Simulation summary

Calculations on CsFeF5 (space group P4/mmm) with r²SCAN+U yield a calculated density of 3.59 g/cm³. Calculations on Na5Fe3O8 (space group Cmm2) with r²SCAN+U yield a calculated density of 4.00 g/cm³. With r²SCAN+rVV10, we obtain for pyrite-type manganese ditelluride (space group Pa-3) a calculated density of 6.28 g/cm³, a signed distance to the hull of all other phases (positive above) of 5 meV/atom and an E_coh of 3.23 eV per atom. In the lab, it shows a density of 6.15 g/cm³ (from lattice constant). Calculations on Fr2GeH6 (space group R3m) with r2SCAN meta-GGA yield a calculated density of 4.34 g/cm³ and a signed distance to the hull of all other phases (positive above) of 16 meV/atom. Calculations on FeWCl6 (space group P1) with r²SCAN+U+rVV10 yield a calculated density of 3.86 g/cm³ and a signed distance to the hull of all other phases (positive above) of -9 meV/atom. Calculations on MnBe2P2 (space group Ibam) with r²SCAN+rVV10 yield a calculated density of 2.94 g/cm³, a signed distance to the hull of all other phases (positive above) of 77 meV/atom and an E_coh of 4.00 eV per atom. With r²SCAN+D4, we obtain for (S2Cl3)2(SO4) (space group C2) a calculated density of 2.17 g/cm³ and a signed distance to the hull of all other phases (positive above) of 175 meV/atom. With r2SCAN meta-GGA, we obtain for Be15B2C7 (space group R3m) a calculated density of 2.47 g/cm³, a signed distance to the hull of all other phases (positive above) of 77 meV/atom and an E_coh of 5.30 eV per atom. Calculations on YNbN2I2 (space group C2/m) with r²SCAN+D4 yield a calculated density of 5.03 g/cm³. With r2SCAN meta-GGA, we obtain for KVS2 (space group R-3m) a calculated density of 3.08 g/cm³, a signed distance to the hull of all other phases (positive above) of 48 meV/atom and an E_coh of 4.18 eV per atom. With r²SCAN+rVV10, we obtain for RbNaCdSe2 (space group Pnma) a calculated density of 4.32 g/cm³, a signed distance to the hull of all other phases (positive above) of 1 meV/atom and an E_coh of 2.87 eV per atom. With r²SCAN+D4, we obtain for HgIBr (space group Cm) a calculated density of 6.05 g/cm³ and a signed distance to the hull of all other phases (positive above) of 8 meV/atom. Calculations on Ti3Co (space group Pm-3n) with DFT (PBE) yield a calculated density of 5.65 g/cm³, a signed distance to the hull of all other phases (positive above) of 78 meV/atom, an E_coh of 5.36 eV per atom and a DOS at the Fermi level of 1.65 per eV per atom. Calculations on HfZr2Bi3 (space group Cmcm) with r2SCAN meta-GGA yield a calculated density of 10.89 g/cm³, a signed distance to the hull of all other phases (positive above) of -9 meV/atom, an E_coh of 4.51 eV per atom and a DOS at the Fermi level of 0.57 per eV per atom. With r2SCAN meta-GGA, we obtain for Cs2PdBiP (space group Ama2) a calculated density of 5.45 g/cm³, a signed distance to the hull of all other phases (positive above) of 36 meV/atom and an E_coh of 2.77 eV per atom. Calculations on FrTlY2Te4 (space group P2/m) with r²SCAN+rVV10 yield a calculated density of 6.21 g/cm³ and a signed distance to the hull of all other phases (positive above) of 25 meV/atom. Calculations on CaCu3Co4O12 (space group Im-3) with r2SCAN meta-GGA yield a calculated density of 6.21 g/cm³, a signed distance to the hull of all other phases (positive above) of 8 meV/atom, an E_coh of 4.60 eV per atom and a DOS at the Fermi level of 0.48 per eV per atom. Calculations on sodium auride (space group P63/mmc) with r2SCAN meta-GGA yield a calculated density of 8.60 g/cm³, an E_coh of 2.60 eV per atom and a DOS at the Fermi level of 0.265 per eV per atom. Calculations on CaThN2 (space group I41/amd) with r2SCAN meta-GGA yield a calculated density of 7.45 g/cm³ and an E_coh of 6.04 eV per atom. With r²SCAN+rVV10, we obtain for Sn2Ge5Te2I10 (space group P-3m1) a calculated density of 5.31 g/cm³, a signed distance to the hull of all other phases (positive above) of 27 meV/atom and an E_coh of 2.76 eV per atom. With r2SCAN meta-GGA, we obtain for TiReGe (space group P4/nmm) a calculated density of 10.69 g/cm³, a signed distance to the hull of all other phases (positive above) of 228 meV/atom, an E_coh of 5.66 eV per atom and a DOS at the Fermi level of 1.01 per eV per atom. With DFT (PBE), we obtain for Ni2BeH (space group I-4m2) a calculated density of 6.63 g/cm³, a signed distance to the hull of all other phases (positive above) of 34 meV/atom, an E_coh of 4.09 eV per atom and a DOS at the Fermi level of 0.38 per eV per atom. Calculations on MgPdBr6 (space group C2) with r²SCAN+rVV10 yield a calculated density of 4.59 g/cm³, a signed distance to the hull of all other phases (positive above) of -11 meV/atom and an E_coh of 2.72 eV per atom. With r²SCAN+rVV10, we obtain for TaCCl (space group Pmmn) a calculated density of 6.92 g/cm³, a signed distance to the hull of all other phases (positive above) of 258 meV/atom, an E_coh of 6.58 eV per atom and a DOS at the Fermi level of 0.00 per eV per atom.